First-principles data

Crystal & Space group & System & Theory & Remark & Result \\
\hline
YCoSi(100) slab & P4/nmm & 7.8 Å film & r2SCAN+rVV10 & - & computed band gap 0.0 eV \\
IrCoAl2 & P4/mmm & - & BEEF-vdW & - & density of states N(E) averaged over approximately E$_F$ ± 0.4 eV 0.319 states/eV per atom; spin polarization around the Fermi energy 15.53 %; maximum site-projected spin moment 0.498 Bohr magnetons \\
Mo$_2$CoNi & I4/mmm & - & PBEsol & - & single-crystal elastic constant C12 252.4 GPa; single-crystal elastic constant C13 203.4 GPa; single-crystal elastic constant C33 394.4 GPa; single-crystal elastic constant C44 173.6 GPa; maximum site-projected spin moment 0.501 Bohr magnetons; ν (Hill average) 0.305 \\
Ti$_2$IrRhNi$_2$Al$_2$ & P-4m2 & neutral Ti on the Al site (Ti$_{\mathrm{Al}}$), 32-atom cell, from the pure elements & HSE06 & doubtful: it includes the strain energy of another functional's geometry & formation energy E$_f$ 1.0 eV \\
SnSi$_5$C$_2$Ge$_4$ & P3m1 & neutral Ge monovacancy (V$_{\mathrm{Ge}}$) (site 3 of 4), 36-atom cell & BLYP & - & density of states N(E) averaged over approximately E$_F$ ± 0.4 eV 0.189 states/eV per atom \\
La3Se2S & P-3m1 & - & LDA & - & density of states N(E) averaged over approximately E$_F$ ± 0.4 eV 0.634 states/eV per atom \\
Ru$_4$Ir$_5$(100) slab & I4/mmm & 8.1 Å film & HSE06 & - & vacuum work function 4.5 eV \\
Rb$_2$LiVF$_6$ & Fm-3m & Ni on the vanadium site (Ni$_{\mathrm{V}}$), 1 in 4 & r2SCAN & - & lattice constant a 8.175 Å; mean dopant-site bond length (CN = 6) 2.048 Å; change in average atomic volume -0.046 % \\